Calculated properties

Al1 Ir1 Th1 (#189) by r2SCAN → ξ_0 (clean limit) 1645 nm, defect-free London length λ_L with the r2SCAN functional 73 nm, λ⟨ω²⟩ (r2SCAN) 91 meV², logarithmic moment ω_log of the Eliashberg spectral function at the r2SCAN level 11.0 meV